DFT results

Q: What does r2SCAN give for the Zn$_{Ga}$–Ge$_{Ga}$ complex in monoclinic Ga$_{2}$O$_{3}$ (lowest-energy configuration for each charge state) (remark: the pair may not be bound; the supercell may bias an open shell's anisotropy; not checked against measurements)?
A: The lowest principal value of the elastic dipole (positive if it expands the crystal) (charge +2, Fermi level at the valence band top) is -0.2 eV, the middle principal value of the elastic dipole (positive if it expands the crystal) (charge +2, Fermi level at the valence band top) is 4.1 eV and the highest principal value of the elastic dipole (positive if it expands the crystal) (charge +2, Fermi level at the valence band top) is 4.5 eV.

Task: estimate the r2SCAN result for m-phase HfO$_{2}$ (P21/c) containing scandium at 6.25% and phosphorus at 6.25% of all cations (zero external stress, random alloy modelled by one Hf$_{28}$Sc$_{2}$P$_{2}$O$_{64}$ SQS) (remark: not checked against measurements).
Answer: energy relative to the polar Pca21 phase -76.4 meV per formula unit

Q: What does r2SCAN give for Mg on Ga's site next to O on P's site in zinc-blende GaP in F-43m (charge -2, Cs symmetry, atom: the defect's Mg, with 1 O, 3 P and 1 Ga as neighbours)?
A: The on-site force constant (stiffest axis, with all other atoms held) is 10.3 eV/Å², the on-site force constant (middle axis, with all other atoms held) is 5.57 eV/Å² and the on-site force constant (softest axis, with all other atoms held) is 3.90 eV/Å².

Q: What does HSE06 on r²SCAN geometries give for an O atom (bonded to 2 In and 2 Zn; 3.26 Å from the defect) at an O vacancy (charge 0; the missing O was bonded to 2 In and 1 Ga; nearest metals Ga at 1.5 Å, In at 1.7 Å, In at 2.2 Å, Ga at 3.3 Å and Ga at 3.5 Å) in non-crystalline In–Ga–Zn oxide with [In]:[Ga]:[Zn] = 1:1:2 (remark: such values missed their lab check; a learned potential made the glass)?
A: The quadrupole coupling C_Q of ¹⁷O is 2.15 MHz.

Q: What does r²SCAN+rVV10 give for Br-covered W(110) at a coverage of 14.2 Br atoms/nm², starting from the clean surface (A = 0.85 nm² per surface cell) (remark: a rebuilt layer, which a real surface needn't reach; from a provisional projection)?
A: The mean Br-W ICOHP (added Br bonded to 1 W) is -3.99 eV and the mean Br-W bond order ICOBI (added Br bonded to 1 W) is 0.82.

Task: estimate the r2SCAN result for polar orthorhombic ZrO$_{2}$ doped with 6.25% La (cation-site basis) with both compensating (1.56%) and uncompensated (3.12%) vacancies on the O sites (zero external stress, one special quasi-random Zr$_{30}$La$_{2}$O$_{61}$ cell, domain-wall-free switching with interchange of the spacer and polar layers) (remark: not checked against measurements; an electronic state is unsure).
Answer: energy of the reversed state relative to the start, with the dopants left in place 25.6 meV per formula unit

Q: What does r²SCAN+rVV10 give for the etch step F(g) → F (on the site's own Ge), with none of the surface's bonds parted (the first reaction of F• near the Ge-Ge back bond of (*Ge)3GeCl) on Cl-terminated Ge(111) (one Cl per surface Ge atom) (1.25 nm² slab model) (remark: a state is metallic, and so sensitive to the k-mesh)?
A: The length of the new Ge-F bond in the product is 1.82 Å.

Task: estimate the HSE06 result for Ni on Al's site in α-Al2O3 in R-3c (charge 0, spin 1/2, about C1 symmetry).
Answer: net spin on all the Al atoms 0.00 electrons, net spin on all the Ni atoms 0.87 electrons and net spin on all the O atoms 0.12 electrons